First-principles data

Q: What does HSE06 give for paraelectric hexagonal YMnO3?
A: The magnitude of the largest Mn magnetic moment within atomic spheres is 3.24 Bohr magnetons.
Measurements on YMnO3 (hexagonal YMnO3 type, P63cm) find an ordered moment of 3.5 μB (for Mn, neutron diffraction).

Task: estimate the HSE06 result for trigonal CoPtF6 (P-31c, No. 163).
Answer: magnitude of the largest Co magnetic moment within atomic spheres 2.66 Bohr magnetons

Task: estimate the HSE06 result for rhombohedral Fr2LiMn3F12 (R-3, No. 148).
Answer: magnitude of the largest Mn magnetic moment within atomic spheres 3.27 Bohr magnetons

Task: estimate the HSE06 result for monoclinic TlCrBr4 (C2/c, No. 15).
Answer: magnitude of the largest Cr magnetic moment within atomic spheres 2.90 Bohr magnetons